[DFT-r2SCAN] CoTl₂GeO₆ (R3, no. 146), lead replacing germanium, 1 in 4: density of states within about 0.4 eV of the Fermi level = 0.198 states/eV per atom, spin polarisation near the Fermi level = -85.81 %, net spin moment of the cell = 12.23 μB, largest spin moment on one atom = 2.640 μB
[DFT (LDA)] Sc₂AsTe(112̄0) surface (P6₃/mmc, no. 194), 9.8 Å film: density of states within about 0.4 eV of the Fermi level = 0.534 states/eV per atom
[DFT-r2SCAN] Pt7Pd (Fm-3m), Al substituting for Pt (next to 12 Pt), 1 in 28: density of states within about 0.4 eV of the Fermi level = 1.328 states/eV per atom
[DFT-r2SCAN] Ca₃PtNi₈ (R3̄m, no. 166): density of states within about 0.4 eV of the Fermi level = 0.818 states/eV per atom, spin polarisation near the Fermi level = -49.56 %, largest spin moment on one atom = 0.514 μB
[HSE12s] Zr₃AlO (Cmcm, no. 63): density of states within about 0.4 eV of the Fermi level = 0.450 states/eV per atom
[DFT-r2SCAN] Sr₂Pd₃AuGa₄ (P4̄m2, no. 115), neutral gallium vacancy (site 3 of 3), 30-atom cell: density of states within about 0.4 eV of the Fermi level = 0.435 states/eV per atom
[DFT-r2SCAN] Y₅Ge₆ (Cmmm, no. 65), antimony replacing germanium (9-fold site), 1 in 18: density of states within about 0.4 eV of the Fermi level = 0.412 states/eV per atom
[DFT-r2SCAN] VPd3 (Pm-3m), In substituting for V, 1 in 8 (remark: doubtful): density of states within about 0.4 eV of the Fermi level = 0.836 states/eV per atom, net spin moment of the cell = 9.927 μB